First-principles data

At the r2SCAN+U level, Fe2 Ge1 Mn1 O6 [R3] shows a density of 5.49 g/cm³ and an energy above competing phases of 47 meV/atom.